Computed values

Ge vacancy near the heterointerface of Si0.75Ge0.25 coherently grown on Si(001), 0.7 Å from the interface 1 plane, in Si0.75Ge0.25, coordinated to 4 Si
functional: r2SCAN
remark: one site in one model; one charge is only metastable; a nearby site is lower; a lower state of another sort isn't counted; the same calculation in HSE06 missed its lab check
trap energy ET − EV for the +2/+1 transition, with respect to the Si0.75Ge0.25 valence band: -0.25 eV
trap energy ET − EV for the +1/0 transition, with respect to the Si0.75Ge0.25 valence band: -0.22 eV

a Si vacancy near the interface of HfO2/SiO2 on Si0.75Ge0.25(001) strained to Si, 1.7 Å into the Si0.75Ge0.25 from interface 1, the upper (001) face of Si0.75Ge0.25 against SiO2, at a site bonded to 1 Ge + 3 Si
functional: r2SCAN
remark: one site in one model; one charge is only metastable; a nearby site is lower; a lower state of another sort isn't counted; includes a wider rearrangement of the stack; not converged with the cell's size; the same calculation in HSE06 missed its lab check
trap energy ET − EV for the -1/-2 transition, with respect to the Si0.75Ge0.25 valence band: 0.66 eV

interstitial H near the SiO2/Si0.75Ge0.25(001) interface, with the Si0.75Ge0.25 strained to Si, d = 5.4 Å from interface 1 into a-SiO2, bonding: 1 O (q = +1), 1 Si (q = -1)
functional: r2SCAN
remark: one site in one model; one charge is only metastable; its depth differs with its charge; the same calculation in HSE06 missed its lab check
trap energy ET − EV for the 0/-1 transition, with respect to the Si0.75Ge0.25 valence band: -0.10 eV